First-principles data

DFT (r2SCAN) predicts that triclinic LiZn4AuSi4F30 (P-1, triclinic) has a magnetic moment of 0.00 μ_B/atom. DFT (r2SCAN) predicts that monoclinic Gd4TiO4Se4 (C2/m, monoclinic) has a rigidity modulus of 42 GPa and a Young's modulus of elasticity of 108 GPa. r²SCAN+rVV10 gives monoclinic Na3Li4Ag2As3 (Cc, monoclinic) a K0 of 47 GPa. DFT (r2SCAN) gives the (021) surface plane of monoclinic MnAl7Nb8O31F (Cm, monoclinic) a γ_surf of 0.97 J/m^2. r²SCAN+rVV10 predicts that cubic Ca3YF9 (Pm-3m, cubic) has a rigidity modulus of 50 GPa and a Young's modulus of elasticity of 129 GPa. DFT (r2SCAN) predicts that trigonal Hf5SiN3 (P3m1, trigonal) has a ΔHf of -1.35 eV/atom. hybrid DFT (HSE06) gives trigonal SrMg2N2 (P-3m1, trigonal) a theoretical smallest direct gap of 2.95 eV, a theoretical Eg^SOC of 2.94 eV, a ρ of 3.83 g/cm^3 and a formation energy ΔEcp relative to the most competing phases of -22 meV/atom. DFT (r2SCAN) predicts that orthorhombic TiMnSi (Pnma, orthorhombic) has a theoretical energy gap of 0.00 eV. DFT (r2SCAN) gives rhombohedral BaSr3Te2Se2 (R3m, rhombohedral) a magnetic moment of 0.00 μ_B/atom. hybrid DFT (HSE06) predicts that monoclinic BaIr2P2 (C2/c, monoclinic) has a theoretical energy gap of 0.00 eV. r²SCAN, with faces that a learned potential relaxed and DFT didn't gives In2Hf7N8 (P-3m1) a formation energy of a 5 nm nanoparticle from MLIP-relaxed slabs (no DFT relaxation) of -1.468 eV/atom. r²SCAN+rVV10 gives monoclinic Cs5Y6CuSe12 (P21/m, monoclinic) a ρ of 5.03 g/cm^3, a formation energy ΔEcp relative to the most competing phases of 15 meV/atom and an atomization energy per atom of 4.71 eV/atom. hybrid DFT (HSE06) gives rhombohedral Y7As3Se6 (R-3, rhombohedral) a theoretical smallest direct gap of 1.93 eV and a theoretical Eg^SOC of 0.85 eV. DFT (r2SCAN) gives orthorhombic AlSiCN (Pmm2, orthorhombic) a magnetic moment of 0.00 μ_B/atom. DFT (r2SCAN) gives trigonal ScZr2CN2 (P-3m1, trigonal) a magnetic moment of 0.00 μ_B/atom. DFT (PBEsol) gives the (10-12) surface of Zr4SnC3 (P63/mmc) a γ_surf of 2.23 J/m^2. GW (G0W0@r²SCAN) predicts that triclinic H3P7O9 (P1, triclinic) has a theoretical energy gap of 6.73 eV. DFT (r2SCAN) gives tetragonal V4Re (I4/m, tetragonal) a ρ of 9.63 g/cm^3, a formation energy ΔEcp relative to the most competing phases of 13 meV/atom, an atomization energy per atom of 5.49 eV/atom and a DOS at EF of 1.09 per eV per atom. r²SCAN+rVV10 gives monoclinic Tl16La7UCl40 (Cm, monoclinic) (remark: the magnetic order is undecided) a maximum on-site magnetic moment of 2.69 Bohr magnetons, a saturation magnetisation μ_0M_s of 0.02 T and an energy change from FM to the most stable non-FM ordering of 0.0 meV per magnetic atom. DFT (r2SCAN) gives the (112) surface plane of orthorhombic Pd3Se (Cmcm, orthorhombic) an energy of hydrogen adsorption with the regularized-restored SCAN (r²SCAN) functional of -0.38 eV. DFT (r2SCAN) predicts that cubic Ba4In3TcO12 (Im-3m, cubic) has a magnetic moment of 0.00 μ_B/atom. DFT (r2SCAN) gives triclinic Ag2Hg2SiSe3S2 (P1, triclinic) a ρ of 6.26 g/cm^3 and an atomization energy per atom of 2.82 eV/atom. DFT (r2SCAN) predicts that the (001) surface of Cs2Cu4ScReTe4Se4 (C2) has a γ_surf of 0.16 J/m^2. r²SCAN, averaged at 300 K, over all directions gives cubic ordered Mg0.9375Zn0.0625S (Im-3m, cubic) a direction-averaged hole mass of 1.01 m_0.